Simulation summary

* L12 PdCu$_{3}$ (space group Pm-3m), (111)-oriented single crystal, current direction [10-1], completely diffuse boundary scattering at the surfaces: r2SCAN + a Boltzmann size-effect model (remark: not checked against measurements; its bulk resistivity comes from a calculation that missed its lab check) electrical resistivity as a 5 nm thin film at 295 K 10.5 μΩ·cm, electrical resistivity as a 10 nm thin film at 295 K 6.78 μΩ·cm, electrical resistivity as a 20 nm thin film at 295 K 4.81 μΩ·cm
* trigonal Pt$_{2}$Al$_{3}$ (space group P-3m1), (0001) surface orientation, in-plane transport direction orthogonal to [11-20], no grain boundaries, purely diffuse surface scattering: r2SCAN + a Boltzmann size-effect model (remark: not checked against measurements; its bulk resistivity comes from a calculation that missed its lab check) electrical resistivity as a 5 nm thin film at 295 K 14.8 μΩ·cm, electrical resistivity as a 10 nm thin film at 295 K 10.3 μΩ·cm, electrical resistivity as a 20 nm thin film at 295 K 7.75 μΩ·cm